First-principles data

At the r²SCAN+rVV10 level, a (001)-oriented SrRuO$_{3}$/P4mm-BaTiO$_{3}$/SrRuO$_{3}$ heterostructure with SrO-terminated electrodes under short-circuit boundary conditions (17 cation planes thick, ending in TiO2, cubic perovskite SrRuO3 strained to fit the film, abrupt single-domain model, at the interface that the polarization points away from) (remark: not checked against measurements) shows an interfacial Ti–O contact density (Ti in the film, O in the electrode) of 6.4 per nm², a shortest contact distance between film Ti and electrode O atoms of 1.98 Å, an average Ti(film)–O(electrode) bond length of 1.98 Å, an interfacial O–Sr contact density (O in the film, Sr in the electrode) of 25.4 per nm², a shortest contact distance between film O and electrode Sr atoms of 2.69 Å and an average O(film)–Sr(electrode) bond length of 2.69 Å.